Computed values

According to HSE, orthorhombic B6CNa (No. 38) (+3% biaxial strain in the (001) plane, other dimensions held) has a calculated energy band gap of 2.35 eV.